DFT results

beta-SiC, gadolinium incorporated on the silicon sublattice, q = -1, n<sub>def</sub> = 1 × 10²⁰ cm⁻³, no scattering by free carriers / r2SCAN + T-matrix and Boltzmann transport (remark: this method missed its lab check on dopants that give free carriers) / average defect scattering rate of 2 THz phonons from mass contrast alone: 2.0 ns⁻¹ / average defect scattering rate of 3 THz phonons from mass contrast alone: 20 ns⁻¹ / average defect scattering rate of 4 THz phonons from mass contrast alone: 260 ns⁻¹ / average defect scattering rate of 6 THz phonons from mass contrast alone: 180 ns⁻¹ / average defect scattering rate of 8 THz phonons from mass contrast alone: 70 ns⁻¹ / average defect scattering rate of 12 THz phonons from mass contrast alone: 61 ns⁻¹